Compound; System; Method; Remark; ΔE_B(Ga 1s, initial state) with respect to the pristine-film Ga average [eV]; Ga 1s binding energy shift without final-state effects, relative to the same atom in the absence of the defect [eV]
amorphous In-Ga-Zn oxide (In:Ga:Zn = 1:3:6); "Ga atom (neighbours O at 1.79, 1.90, 1.91 and 1.94 Å; nearest metal Ga at 2.81 Å; 2.4 Å from the defect) at an O vacancy (charge +2; the missing O was bonded to 1 Ga and 2 Zn; nearest metals Zn at 1.8 Å, Ga at 2.4 Å, Zn at 2.5 Å, Zn at 2.7 Å and Ga at 2.8 Å)"; r²SCAN; "not checked against measurements; a learned potential made the glass; includes a lasting rearrangement of the glass; without the cell's charged background, about 0.2 eV higher per unit of positive charge; with the core hole its sign may differ"; 0.69; 0.84
amorphous indium gallium oxide with an atomic In:Ga ratio of 1:5; "Ga atom (bonded to 4 O; 3.30 Å from the defect) at an O vacancy (charge 0; the missing O was bonded to 1 In and 2 Ga; nearest metals Ga at 1.3 Å, Ga at 1.8 Å, In at 2.4 Å, Ga at 3.3 Å and Ga at 3.6 Å)"; r²SCAN; "not checked against measurements; a learned potential made the glass; with the core hole its sign may differ"; -0.62; 0.11
amorphous gallium zinc oxide with an atomic Ga:Zn ratio of 2:1; "Ga atom (bonded to 4 O; 2.54 Å from the defect) at an O vacancy (charge +2; the missing O was bonded to 2 Ga and 1 Zn; nearest metals Ga at 2.1 Å, Zn at 2.1 Å, Ga at 2.5 Å, Zn at 2.8 Å and Ga at 3.1 Å)"; r²SCAN; "not checked against measurements; a learned potential made the glass; includes a lasting rearrangement of the glass; without the cell's charged background, about 0.2 eV higher per unit of positive charge; with the core hole its sign may differ"; 0.15; -0.19
amorphous indium gallium oxide with an atomic In:Ga ratio of 1:1; "Ga atom (with a share of the trapped electrons; neighbours O at 1.87, 1.97 and 2.04 Å; nearest metal Ga at 2.54 Å; 3.99 Å from the defect) at an O vacancy holding one H (charge -1; as H on metal; the missing O was bonded to 2 In and 2 Ga; nearest metals Ga at 1.9 Å, In at 2.1 Å, In at 2.2 Å, Ga at 2.3 Å and Ga at 3.6 Å)"; r²SCAN; "not checked against measurements; a learned potential made the glass; metals trap two of the electrons, and in HSE06 such forms are almost never as stable as charge +1; without the cell's charged background, about 0.2 eV higher per unit of positive charge; with the core hole its sign may differ"; -0.01; -0.37
amorphous indium gallium zinc oxide with an atomic ratio of In:Ga:Zn = 2:3:1; "Ga atom (bonded to 4 O; 2.78 Å from the defect) at an O vacancy holding one H (charge +1; as H on metal; the missing O was bonded to 1 In and 2 Ga; nearest metals Ga at 1.6 Å, In at 2.5 Å, Ga at 2.8 Å, Ga at 2.8 Å and In at 3.2 Å)"; r²SCAN; "not checked against measurements; a learned potential made the glass; includes a lasting rearrangement of the glass; without the cell's charged background, about 0.2 eV higher per unit of positive charge; with the core hole its sign may differ"; 0.46; 0.20
amorphous gallium zinc oxide with an atomic Ga:Zn ratio of 1:5; "Ga atom (bonded to 4 O; 3.22 Å from the defect) at an O vacancy holding one H (charge +1; as H on metal; the missing O was bonded to 1 Ga and 3 Zn; nearest metals Ga at 1.8 Å, Zn at 2.0 Å, Zn at 2.5 Å, Zn at 2.7 Å and Ga at 3.2 Å)"; r²SCAN; "not checked against measurements; a learned potential made the glass; without the cell's charged background, about 0.2 eV higher per unit of positive charge; with the core hole its sign may differ"; 0.33; 0.39
amorphous In-Ga-Zn oxide (In:Ga:Zn = 1:3:2); "Ga atom (bonded to 5 O; to 4 O without the defect; 3.90 Å from the defect) at an O vacancy holding one H (charge +1; as H on metal; the missing O was bonded to 2 Ga and 1 Zn; nearest metals Ga at 1.8 Å, Zn at 2.0 Å, Ga at 2.8 Å, Zn at 3.3 Å and Ga at 3.5 Å)"; r²SCAN; "not checked against measurements; a learned potential made the glass; includes a lasting rearrangement of the glass; without the cell's charged background, about 0.2 eV higher per unit of positive charge; with the core hole its sign may differ"; 0.56; 0.34
amorphous indium gallium zinc oxide with an atomic ratio of In:Ga:Zn = 3:1:2; "Ga atom (bonded to 5 O; 2.49 Å from the defect) at an O vacancy with one H 2.8 Å away (charge -1; as H on metal; the missing O was bonded to 2 In, 1 Ga and 1 Zn; the metals nearest to the vacant site are In at 1.5 Å, In at 2.1 Å, Zn at 2.2 Å, Ga at 2.2 Å and Ga at 3.4 Å)"; r²SCAN; "not checked against measurements; a learned potential made the glass; metals trap two of the electrons, and in HSE06 such forms are almost never as stable as charge +1; without the cell's charged background, about 0.2 eV higher per unit of positive charge; with the core hole its sign may differ"; 0.36; -0.02
amorphous indium gallium oxide with an atomic In:Ga ratio of 2:1; "Ga atom (bonded to 4 O; 3.49 Å from the defect) at an O vacancy (charge 0; the missing O was bonded to 4 In; nearest metals In at 1.8 Å, In at 1.9 Å, In at 2.4 Å, In at 2.5 Å and Ga at 3.5 Å)"; r²SCAN; "not checked against measurements; a learned potential made the glass; with the core hole its sign may differ"; 0.46; 0.07
amorphous indium gallium oxide with an atomic In:Ga ratio of 1:2; "Ga atom (bonded to 4 O; 2.48 Å from the defect) at interstitial H (charge -1; as a hydroxyl; nearest metals Ga at 2.5 Å, In at 2.6 Å, Ga at 2.8 Å, In at 2.9 Å and Ga at 2.9 Å)"; r²SCAN; "not checked against measurements; a learned potential made the glass; metals trap two of the electrons, and in HSE06 such forms are almost never as stable as charge +1; includes a lasting rearrangement of the glass; without the cell's charged background, about 0.2 eV higher per unit of positive charge; with the core hole its sign may differ"; 0.00; 0.10
amorphous indium gallium zinc oxide with an atomic ratio of In:Ga:Zn = 4:1:1; "Ga atom (with a share of the trapped electrons; neighbours O at 1.86, 1.91 and 1.92 Å; nearest metal Zn at 2.41 Å; 1.97 Å from the defect) at an O vacancy (charge 0; the missing O was bonded to 2 In, 1 Ga and 1 Zn; nearest metals Zn at 1.7 Å, Ga at 2.0 Å, In at 2.4 Å, In at 2.6 Å and Ga at 3.2 Å)"; r²SCAN; "not checked against measurements; a learned potential made the glass; with the core hole its sign may differ"; -0.31; -0.24
amorphous indium gallium zinc oxide with an atomic ratio of In:Ga:Zn = 1:2:1; "Ga atom (bonded to 4 O; 3.20 Å from the defect) at an O vacancy with one H 3.3 Å away (charge -1; as H on metal; the missing O was bonded to 2 Ga and 1 Zn; the metals nearest to the vacant site are In at 1.5 Å, Ga at 1.8 Å, Zn at 2.1 Å, In at 3.2 Å and Ga at 3.3 Å)"; r²SCAN; "not checked against measurements; a learned potential made the glass; metals trap two of the electrons, and in HSE06 such forms are almost never as stable as charge +1; without the cell's charged background, about 0.2 eV higher per unit of positive charge; with the core hole its sign may differ"; 0.11; 0.04
a-Ga2O3; "Ga atom (bonded to 4 O; 3.59 Å from the defect) at an O vacancy holding two H (charge 0; as two H on metals; the missing O was bonded to 3 Ga; nearest metals Ga at 1.7 Å, Ga at 2.1 Å, Ga at 2.9 Å, Ga at 3.2 Å and Ga at 3.5 Å)"; r²SCAN; "not checked against measurements; a learned potential made the glass; with the core hole its sign may differ"; 0.42; 0.04
amorphous indium gallium zinc oxide with an atomic ratio of In:Ga:Zn = 1:1:4; "Ga atom (bonded to 4 O; 1.84 Å from the defect) at an O vacancy (charge +2; the missing O was bonded to 1 Ga and 3 Zn; nearest metals Ga at 1.8 Å, Zn at 2.0 Å, Zn at 2.3 Å, Zn at 2.5 Å and Ga at 2.9 Å)"; r²SCAN; "not checked against measurements; a learned potential made the glass; without the cell's charged background, about 0.2 eV higher per unit of positive charge; with the core hole its sign may differ"; 0.53; 0.81
amorphous indium gallium zinc oxide with an atomic ratio of In:Ga:Zn = 1:4:1; "Ga atom (bonded to 4 O; 3.31 Å from the defect) at an O vacancy holding two H (charge +2; as one H on metal and a hydroxyl; the missing O was bonded to 2 Ga and 1 Zn; nearest metals Ga at 1.9 Å, Ga at 2.2 Å, Zn at 2.6 Å, Ga at 3.0 Å and Ga at 3.6 Å)"; r²SCAN; "not checked against measurements; a learned potential made the glass; without the cell's charged background, about 0.2 eV higher per unit of positive charge; with the core hole its sign may differ"; 0.09; 0.22
amorphous Ga-Zn oxide (Ga:Zn = 5:1); "Ga atom (bonded to 5 O; to 4 O without the defect; 2.53 Å from the defect) at interstitial H (charge -1; as a hydroxyl; nearest metals Ga at 2.5 Å, Zn at 2.6 Å, Ga at 2.7 Å, Zn at 2.8 Å and Ga at 3.0 Å)"; r²SCAN; "not checked against measurements; a learned potential made the glass; metals trap two of the electrons; without the cell's charged background, about 0.2 eV higher per unit of positive charge; with the core hole its sign may differ"; -0.18; 0.10